Calculated properties

Compound & Space group & System & Theory & Remark & Result & expt. \\
\hline
ZrSiS & P4/nmm & (100) surface, 5.3 Å film & PBEsol & - & specific surface energy 1.95 J/m2 & - \\
Pb3SnS4 & P4/mmm & - & PBE & - & formation energy from the elements -0.50 eV per atom & - \\
boron arsenide & No. 194 & two-dimensional (2D) nanosheet, 1 monolayer & rev-vdW-DF2 & - & computed min. direct gap 0.778 eV & bulk BAs (F-43m): smallest direct gap 4.12 eV (298 K, ellipsometry) \\
SrHfSb2 & No. 166 & Se dopant on a Sb site, substitution level 1/14 & r2SCAN & - & lattice constant a 4.274 Å; c lattice constant 22.51 Å; average distance from the dopant site to its 6 nearest neighbors 3.075 Å; per-atom volume change ΔV/V0 -1.418 % & - \\
Cu2Bi2Al2S3Cl8 & No. 176 & two-dimensional (2D) nanosheet, 1 monolayer & HSE06 & - & E_vac − E_VBM 6.97 eV & - \\
ordered InP0.6As0.4 & No. 8 & (010) facet, 6.4 Å thick & PBE & - & E_vac − E_VBM 5.09 eV & - \\
CaMg7O2F12 & No. 6 & - & PBEsol & - & formation energy referenced to the P42/nmc phases of Mg4OF6 and Ca4OF6 11.35 meV per atom & - \\
rock-salt gallium nitride & - & (001) facet, 8.5 Å thick & HSE06 & - & E_vac − E_VBM 5.28 eV & GaN (P63mc): ionisation energy 7.5 eV (p-type; sum of electron affinity and band gap) \\
Ca3Ag3SbP2 & No. 189 & - & r2SCAN & - & cell volume per atom 21.6 A^3/atom & - \\
ZrSnS4 & No. 10 & - & PBE & - & computed band gap 0.00 eV & - \\
double perovskite barium magnesium tungstate & No. 225 & Sb dopant on a Mg site, substitution level 1/4 & r2SCAN+rVV10 & - & computed largest gap near EF 0.531 eV; computed gap between the highest occupied and lowest unoccupied levels 0.000 eV & - \\
ordered Hf0.5Zr0.5O2 & No. 11 & - & PBEsol & - & lattice constant a 5.153 Å; b 3.574 Å; c lattice constant 7.146 Å; interaxial angle β in the conventional cell 90.01 degrees & - \\
ordered Mo0.75W0.25Se2 & - & two-dimensional (2D) nanosheet & HSE06@PBE & - & E_vac − E_VBM 5.35 eV & - \\
h-magnesium oxide & No. 194 & (10-10) facet, 12.2 Å thick & MACE-MPA-0 (machine-learned potential) & - & specific surface energy 1.02 J/m2 & MgO (Fm-3m): mean surface energy 1 J/m² (298 K, in vacuum) \\
BiSbSeTe2 & Cm & - & HSE06 & - & computed band gap 0.78 eV & - \\
Ga6TeSe5 & - & two-dimensional (2D) nanosheet & BLYP & - & enthalpy of mixing from the two-dimensional end members GaTe and GaSe of the same structure type 5.546 meV per atom & - \\
Rb2Se3 & Cmc21 & (110) surface, 18.7 Å film & PBEsol & - & ⟨dNN⟩ 2.790 Å; height difference between the highest and lowest nuclei in the film 17.79 Å; shortest interatomic distance d_min 2.380 Å & - \\
Bi2OS2 & - & Zn dopant on a Bi site (4-fold site) in a sheet, substitution level 1/8 & PBEsol & doubtful & total magnetization of the cell 0.182 μ_B; largest on-site spin moment 0.037 μ_B & - \\
scandia & No. 167 & - & PBE+rVV10L & - & formation energy from the elements -3.59 eV per atom & Sc2O3 (Ia-3): formation enthalpy -1908 kJ/mol \\
Ca4ZnO5 & No. 87 & Ga dopant on a Ca site, with 25% gallium & PBE+D3(BJ) & - & computed largest gap near EF 1.138 eV; computed gap between the highest occupied and lowest unoccupied levels 0.000 eV & - \\
ZnGeCl6 & No. 5 & - & PBEsol+D3 & doubtful & hole effective mass (harmonic mean over directions) 1.889 m₀ & - \\
Ta2NbC3 & No. 71 & (001) facet, 9.5 Å thick & RPBE & doubtful: it includes the strain energy of another functional's geometry & specific surface energy 3.20 J/m2 & - \\
thortveitite-type indium disilicate & - & (110) facet, 5.2 Å thick & HSE06@PBE & - & EA 4.71 eV & - \\
YCu & Pm-3m & - & PBEsol & - & lattice constant a 3.423 Å & a = 3.476 Å (CsCl type, 298 K) \\